Simulation summary

r2SCAN+rVV10+SOC predicts that orthorhombic Ir2 Ta1 Ti3 in Cmmm has an atomic volume of 15.3 Å³/atom.